- La2NiIr (P21/m, No. 11): DFT (r2SCAN) bulk modulus B0 72 GPa
- Y6Pt2Se3S (C2/m): DFT (r2SCAN) bulk modulus B0 75 GPa
- MnIrAsO6 (P-31c, No. 163): r2SCAN+U bulk modulus B0 130 GPa
- Ba2ZnGe2O7 (P-421m, No. 113): DFT (r2SCAN) bulk modulus B0 84 GPa
- ScRuGa3 (Pm-3m): DFT (r2SCAN) bulk modulus B0 131 GPa
- AgBS2 (R3c, No. 161): DFT (r2SCAN) bulk modulus B0 32 GPa
- LaMg2Rh (Cmcm): DFT (r2SCAN) bulk modulus B0 52 GPa
- YMgAgZn (F-43m): DFT (r2SCAN) bulk modulus B0 69 GPa